DFT results

* gallium zinc oxide (amorphous, 1 Ga per 5 Zn), O atom (bonded to 4 Zn; 2.77 Å from the defect) at an O vacancy holding two H (charge +2; as one H on metal and a hydroxyl; the missing O was bonded to 4 Zn; nearest metals Zn at 1.9 Å, Zn at 2.0 Å, Zn at 2.4 Å, Zn at 2.7 Å and Zn at 3.5 Å): HSE06 on r²SCAN geometries (remark: such values missed their lab check; a learned potential made the glass) oxygen-17 quadrupolar coupling C_Q 4.36 MHz
* amorphous In2O3, O atom (bonded to 4 In; 3.69 Å from the defect) at interstitial H (charge +1; as a hydroxyl; nearest metals In at 2.6 Å, In at 2.6 Å, In at 2.6 Å, In at 2.7 Å and In at 2.8 Å): HSE06 on r²SCAN geometries (remark: such values missed their lab check; a learned potential made the glass) oxygen-17 quadrupolar coupling C_Q -0.79 MHz
* gallium zinc oxide (amorphous, 5 Ga per 1 Zn), O atom (bonded to 2 Ga and 1 Zn; 2.85 Å from the defect) at an O vacancy (charge +2; the missing O was bonded to 3 Ga; nearest metals Ga at 2.1 Å, Ga at 2.6 Å, Ga at 2.7 Å, Ga at 2.9 Å and Ga at 3.8 Å): r2SCAN (remark: such values missed their lab check; a learned potential made the glass; includes a lasting rearrangement of the glass) oxygen-17 quadrupolar coupling C_Q -5.95 MHz, quadrupole asymmetry parameter η 0.46
* amorphous 2:1:3 indium-gallium-zinc oxide, O atom (bonded to 1 In and 3 Zn; 3.81 Å from the defect) at an O vacancy holding one H (charge +1; as H on metal; the missing O was bonded to 2 In and 2 Zn; nearest metals Zn at 1.8 Å, In at 2.0 Å, In at 2.5 Å, Zn at 2.7 Å and In at 3.5 Å): LAK on r²SCAN geometries (remark: such values missed their lab check; a learned potential made the glass) oxygen-17 quadrupolar coupling C_Q 2.77 MHz
* gallium zinc oxide (amorphous, 2 Ga per 1 Zn), O atom (bonded to 2 Ga and 1 Zn; 2.78 Å from the defect) at an O vacancy holding two H (charge +2; as one H on metal and a hydroxyl; the missing O was bonded to 2 Ga and 2 Zn; nearest metals Ga at 1.7 Å, Ga at 2.3 Å, Zn at 2.4 Å, Zn at 2.5 Å and Ga at 3.5 Å): LAK on r²SCAN geometries (remark: such values missed their lab check; a learned potential made the glass) oxygen-17 quadrupolar coupling C_Q 4.52 MHz
* amorphous In-Ga-Zn oxide (In:Ga:Zn = 3:1:2), O atom (bonded to 3 In and 1 Ga; 3.69 Å from the defect) at interstitial H (charge -1; as a hydroxyl; nearest metals Ga at 2.6 Å, In at 2.7 Å, In at 2.7 Å, Zn at 2.8 Å and Zn at 2.8 Å): LAK on r²SCAN geometries (remark: such values missed their lab check; a learned potential made the glass; metals trap two of the electrons, and in HSE06 such forms are almost never as stable as charge +1; includes a lasting rearrangement of the glass) oxygen-17 quadrupolar coupling C_Q 2.26 MHz
* amorphous 5:1:6 indium-gallium-zinc oxide, O atom (bonded to 2 In and 2 Zn; 3.03 Å from the defect) at an O vacancy (charge 0; the missing O was bonded to 4 Zn; nearest metals Zn at 1.6 Å, Zn at 1.6 Å, Zn at 1.7 Å, Zn at 2.1 Å and Ga at 3.5 Å): HSE06 on r²SCAN geometries (remark: such values missed their lab check; a learned potential made the glass; the sign means little, as η is near 1) oxygen-17 quadrupolar coupling C_Q 1.43 MHz
* indium zinc oxide (amorphous, 5 In per 1 Zn), O atom (bonded to 3 In; 2.37 Å from the defect) at an O vacancy holding two H (charge +2; as one H on metal and a hydroxyl; the missing O was bonded to 3 In; nearest metals In at 1.9 Å, In at 2.2 Å, In at 2.7 Å, In at 3.1 Å and In at 3.3 Å): LAK on r²SCAN geometries (remark: such values missed their lab check; a learned potential made the glass) oxygen-17 quadrupolar coupling C_Q 4.25 MHz
* amorphous 1:2:1 indium-gallium-zinc oxide, O atom (bonded to 2 In and 2 Zn; 2.67 Å from the defect) at interstitial H (charge -1; as a hydroxyl; nearest metals Ga at 2.5 Å, Ga at 2.5 Å, Ga at 2.8 Å, In at 2.8 Å and In at 3.0 Å): LAK on r²SCAN geometries (remark: such values missed their lab check; a learned potential made the glass; it may ionize in a larger cell; metals trap two of the electrons, and in HSE06 such forms are almost never as stable as charge +1; includes a lasting rearrangement of the glass) oxygen-17 quadrupolar coupling C_Q 2.88 MHz
* amorphous 2:3:1 indium-gallium-zinc oxide, O atom (bonded to 1 In and 2 Ga; 3.72 Å from the defect) at interstitial H (charge -1; as a hydroxyl; nearest metals Ga at 2.3 Å, In at 2.7 Å, In at 2.8 Å, In at 3.1 Å and Ga at 3.2 Å): LAK on r²SCAN geometries (remark: such values missed their lab check; a learned potential made the glass; it may ionize in a larger cell; metals trap two of the electrons, and in HSE06 such forms are almost never as stable as charge +1) oxygen-17 quadrupolar coupling C_Q 3.73 MHz
* amorphous 1:4:1 indium-gallium-zinc oxide, O atom (bonded to 1 In and 2 Ga; 2.75 Å from the defect) at an O vacancy holding one H (charge +1; as H on metal; the missing O was bonded to 3 Ga; nearest metals Ga at 1.8 Å, Ga at 2.0 Å, Ga at 2.5 Å, Ga at 3.4 Å and In at 3.6 Å): LAK on r²SCAN geometries (remark: such values missed their lab check; a learned potential made the glass) oxygen-17 quadrupolar coupling C_Q 5.15 MHz
* amorphous In-Ga oxide (In:Ga = 1:1), O atom (bonded to 1 In and 2 Ga; 2.91 Å from the defect) at an O vacancy (charge +2; the missing O was bonded to 3 In and 1 Ga; nearest metals In at 2.4 Å, In at 2.5 Å, Ga at 2.7 Å, In at 2.7 Å and Ga at 3.2 Å): LAK on r²SCAN geometries (remark: such values missed their lab check; a learned potential made the glass; the structure isn't a minimum in HSE06) oxygen-17 quadrupolar coupling C_Q 5.90 MHz
* indium gallium oxide (amorphous, 1 In per 2 Ga), O atom (neighbours Ga at 1.88 Å (which has 4 O), Ga at 1.92 Å (3 O), Ga at 2.01 Å (5 O); 2.69 Å from the defect) at an O vacancy holding one H (charge -1; as H on metal; the missing O was bonded to 2 In and 1 Ga; nearest metals In at 1.9 Å, In at 1.9 Å, Ga at 1.9 Å, In at 3.3 Å and Ga at 3.5 Å): LAK on r²SCAN geometries (remark: such values missed their lab check; a learned potential made the glass; metals trap two of the electrons, and in HSE06 such forms are almost never as stable as charge +1) oxygen-17 quadrupolar coupling C_Q 2.80 MHz, quadrupole asymmetry parameter η 0.24
* amorphous In-Ga-Zn oxide (In:Ga:Zn = 3:1:1), O atom (of a hydroxyl; neighbours Zn at 1.98 Å (which has 4 O), In at 2.10 Å (5 O); H at 0.973 Å; 0.97 Å from the defect) at interstitial H (charge +1; as a hydroxyl; nearest metals Zn at 2.4 Å, In at 2.6 Å, In at 2.7 Å, In at 2.8 Å and In at 3.4 Å): r2SCAN (remark: such values missed their lab check; a learned potential made the glass; the sign means little, as η is near 1) oxygen-17 quadrupolar coupling C_Q 5.96 MHz, quadrupole asymmetry parameter η 0.98
* indium zinc oxide (amorphous, 2 In per 1 Zn), O atom (bonded to 4 In; 3.36 Å from the defect) at an O vacancy (charge 0; the missing O was bonded to 3 In; nearest metals In at 1.7 Å, In at 2.3 Å, In at 2.5 Å, In at 3.0 Å and In at 3.2 Å): LAK on r²SCAN geometries (remark: such values missed their lab check; a learned potential made the glass; the structure isn't a minimum in HSE06) oxygen-17 quadrupolar coupling C_Q 2.51 MHz
* amorphous Ga$_2$O$_3$, O atom (bonded to 3 Ga; 2.44 Å from the defect) at interstitial H (charge -1; as H on metal; nearest metals Ga at 1.6 Å, Ga at 1.9 Å, Ga at 2.9 Å, Ga at 3.0 Å and Ga at 3.4 Å): r2SCAN (remark: such values missed their lab check; a learned potential made the glass; usually not the lowest form at this charge; includes a lasting rearrangement of the glass) oxygen-17 quadrupolar coupling C_Q 6.34 MHz, quadrupole asymmetry parameter η 0.51